DFT results

crystal & symmetry & system & functional & result \\
\hline
IrNiSn4 & P4/mmm & - & MACE-MPA-0 (machine-learned potential) & E_form -0.23 eV per atom \\
RbKAuP & P21/m & Zn_{Au} defect, 1 out of 8 & r2SCAN & cell parameter a 6.141 Å; cell parameter along the b axis 6.124 Å; lattice constant c 6.496 Å; mean dopant–neighbour distance over the 2 closest atoms 2.280 Å; lattice volume change on a per-atom basis -1.362 % \\